Within GGA-PBE, a neutral titanium vacancy defect in orthorhombic Ti-Ta-Al compound TiTaAl4 (Imma, No. 74) (24-atom simulation cell) is found to have a mean density of states in a window of roughly ±0.4 eV centred on EF of 0.419 states/eV per atom.

AlGa2As2Sb (P1) was studied in PET-OMat-S+D3(BJ) (machine-learned potential), where its formation energy equals -0.23 eV atom⁻¹.